First-principles data

At the transition-state theory on HSE06-D3(BJ)//r2SCAN+rVV10 level, the reaction O-H* + MoF6 → O-MoF5* + HF at a full inhibitor layer of (dimethylamino)trimethylsilane (bound by SiMe3(NMe2) + H* → SiC3H9* + C2H7N; 2.8 per nm²), less one molecule per cell, on non-crystalline SiO2 with 4.1 surface OH groups per square nanometer (supercell area 1.45 nm², p_gas = 10 Pa) (remark: not checked against measurements; one patch of a glass that a learned potential made; the slab has a lower form; with estimated vibrations) shows a log10 of the site-normalised net rate (s⁻¹) at 250 °C, parallel reactions not considered of -7.0, a log10 of the site-normalised net rate (s⁻¹) at 400 °C, parallel reactions not considered of -5.5 and a log10 of the site-normalised net rate (s⁻¹) at 550 °C, parallel reactions not considered of -4.5. At the transition-state theory on HSE06-D3(BJ)//r2SCAN+rVV10 level, the reaction Mo(MeCp)(CO)2(NO) → Mo(MeCp)(CO)(NO)* + CO (Mo(MeCp)(CO)2(NO) = dicarbonyl(methylcyclopentadienyl)(nitrosyl)molybdenum) on amorphous Si3N4 surface with 4.3 NH2 nm⁻² and 4.3 NH nm⁻² (supercell area 1.16 nm², p_gas = 10 Pa) (remark: r2SCAN+rVV10 missed its lab check on sticking probabilities; its edge-sharing tetrahedra may be unusually reactive; one patch of a glass that a learned potential made; the slab has a lower form) shows a log10 of the site-normalised net rate (s⁻¹) at 150 °C, parallel reactions not considered of -5.7, a log10 of the site-normalised net rate (s⁻¹) at 250 °C, parallel reactions not considered of -4.9, a log10 of the site-normalised net rate (s⁻¹) at 350 °C, parallel reactions not considered of -4.4 and a log10 of the site-normalised net rate (s⁻¹) at 450 °C, parallel reactions not considered of -4.0. According to transition-state theory on ωB97M-V//r2SCAN+rVV10, the reaction F* + MoOCl4 → MoOFCl4* (bound by one of its O in the place of that F) on a-Al2O3 with 7.2 F/nm² (supercell area 1.11 nm², p_gas = 10 Pa) (remark: r2SCAN+rVV10 missed its lab check on sticking probabilities; includes a rearrangement of the surface; one patch of a glass that a learned potential made; the product can fall back, so it assumes a further step that takes 1 s; the slab has a lower form; with estimated vibrations) has a log10 of the site-normalised net rate (s⁻¹) at 150 °C, parallel reactions not considered of -11.5, a log10 of the site-normalised net rate (s⁻¹) at 250 °C, parallel reactions not considered of -11.0, a log10 of the site-normalised net rate (s⁻¹) at 350 °C, parallel reactions not considered of -11.5 and a log10 of the site-normalised net rate (s⁻¹) at 450 °C, parallel reactions not considered of -12.0. According to transition-state theory on optB88-vdW//r2SCAN+rVV10, the reaction HfCp2Me2 → C12H15Hf* + H* (by C-H scission; HfCp2Me2 = bis(cyclopentadienyl)dimethylhafnium) at a full inhibitor layer of pyridine (bound by pyridine → pyridine*; 2.5 per nm²), less one molecule per cell, on pristine Ru(0001) (supercell area 1.57 nm², p_gas = 10 Pa) (remark: not checked against measurements; with estimated vibrations) has a log10 of the site-normalised net rate (s⁻¹) at 150 °C, parallel reactions not considered of 4.1, a log10 of the site-normalised net rate (s⁻¹) at 250 °C, parallel reactions not considered of 4.1 and a log10 of the site-normalised net rate (s⁻¹) at 350 °C, parallel reactions not considered of 4.0. At the transition-state theory on optB88-vdW//r2SCAN+rVV10 level, the reaction O-[C3H9Si]* + Hf(MeCp)2Me(OMe) → O-Hf(MeCp)2(OMe)* + [C3H9Si]Me (Hf(MeCp)2Me(OMe) = methoxo(methyl)bis(methylcyclopentadienyl)hafnium) at a full inhibitor layer of (dimethylamino)trimethylsilane (bound by SiMe3(NMe2) + H* → SiC3H9* + C2H7N; 2.5 per nm²), less one molecule per cell, on amorphous HfO2 with 6.7 OH per nm² (1.19 nm² cell, gas at 10 Pa) (remark: not checked against measurements; an unconfirmed saddle; one patch of a glass that a learned potential made; with estimated vibrations) shows a log10 of the site-normalised net rate (s⁻¹) at 150 °C, parallel reactions not considered of -27.6, a log10 of the site-normalised net rate (s⁻¹) at 250 °C, parallel reactions not considered of -22.6 and a log10 of the site-normalised net rate (s⁻¹) at 350 °C, parallel reactions not considered of -19.8. According to transition-state theory on rev-vdW-DF2//r2SCAN+rVV10, the reaction Mo(NtBu)2(NMe2)2 → Mo(NtBu)(NMe2)2* + NtBu* (Mo(NtBu)2(NMe2)2 = bis(tert-butylimido)bis(dimethylamido)molybdenum) at a full inhibitor layer of acetic acid (bound by AcOH → C2H3O* + O* + ½ H2; 3.9 per nm²), less one molecule per cell, on bare Mo(110) (1.54 nm² cell, gas at 10 Pa) (remark: not checked against measurements; from a constrained structure, not a true saddle; the inhibitors move aside, over an unknown barrier; with estimated vibrations) has a log10 of the site-normalised net rate (s⁻¹) at 150 °C, parallel reactions not considered of -15.5, a log10 of the site-normalised net rate (s⁻¹) at 250 °C, parallel reactions not considered of -13.8 and a log10 of the site-normalised net rate (s⁻¹) at 350 °C, parallel reactions not considered of -12.6. According to transition-state theory on r2SCAN+rVV10, the reaction HfCl4 → HfCl3* + Cl* at a full inhibitor layer of 3-hexyne (bound by hexyne → C6H9* + ½ H2; 3.4 per nm²), less one molecule per cell, on pristine W(110) (supercell area 1.48 nm², p_gas = 10 Pa) (remark: not checked against measurements; from a constrained structure, not a true saddle; the top may be a constrained point on the way into the layer; with estimated vibrations) has a log10 of the site-normalised net rate (s⁻¹) at 150 °C, parallel reactions not considered of 3.8, a log10 of the site-normalised net rate (s⁻¹) at 250 °C, parallel reactions not considered of 3.2 and a log10 of the site-normalised net rate (s⁻¹) at 350 °C, parallel reactions not considered of 2.2.